Simulation summary

Within r2SCAN+rVV10, orthorhombic lithium uranium neptunium selenide LiUNpSe4 (space group Imma) is found to have a resistivity times mean free path along worst axis of 251 ×10⁻¹⁶ Ω m² and a spin polarisation of current of 100 %.
Within DFT (r2SCAN), trigonal sodium yttrium cadmium fluoride NaYCdF6 (space group P3) is found to have a mean Bader charge (Na) of 0.91 e, a mean Bader charge (Y) of 2.40 e, a mean Bader charge (Cd) of 1.54 e and a mean Bader charge (F) of -0.81 e.
Within r2SCAN+rVV10, triclinic C13H4F5N (space group P-1) is found to have an electrons per atom (filled shells, F 2p) of 5.2 and a band centre from the valence band top (filled shells, F 2p) of -6.62 eV.
tetragonal intermetallic V2AuSn (space group I4/mmm) was studied in DFT (r2SCAN), where its sizes of spin moments (with spin-orbit coupling, V) equals 2.08 μB.
orthorhombic intermetallic YPt5Sn2 (space group Immm) was studied in DFT (r2SCAN), where its shear modulus equals 53.1 GPa, its Young's modulus equals 143 GPa, its Poisson ratio equals 0.35, its density equals 14.2 g/cm³, its hydrostatic bulk modulus equals 158 GPa and its universal anisotropy index equals 0.59.
orthorhombic titanium tantalum vanadium boride TiTa2V2B6 (space group Cmmm) was studied in DFT (r2SCAN), where its nearest neighbours (B–B) equals 1.76 Å, its nearest neighbours (V–B) equals 2.25 Å, its nearest neighbours (Ta–B) equals 2.34 Å and its nearest neighbours (Ti–B) equals 2.37 Å.
Within DFT (r2SCAN), triclinic PbBe2(BO3)2 (space group P-1) is found to have an electron mass (at 22° from the normal to the bc plane) of 0.58 m_e, an electron mass (at 13° from [01−1]) of 1.1 m_e and an electron mass (at 12° from [110]) of 19 m_e.
Within r2SCAN with spin–orbit coupling, trigonal calcium zinc tin fluoride CaZnSnF6 (space group P312) is found to have a valence spin splitting of 0.00 meV, a conduction spin splitting of 0.00 meV and a conduction spin splitting coefficient α of 0.08 eV Å.